crystal, system, theory, remark, mean ICOHP of the intact back bonds to Ru before the modification (surface Ru bonded to 2 I of the added atoms) [eV], mean ICOHP of the intact back bonds to Ru after the modification (surface Ru bonded to 2 I of the added atoms) [eV]
"initially bare Ru(10-10), after adsorbing 13.1 I per nm²", 0.92 nm² cell, r²SCAN+rVV10, "a rebuilt layer, which a real surface needn't reach; from a provisional projection; its electronic state is in doubt; r2SCAN+rVV10's magnetism here may be an artefact", -1.65, -1.54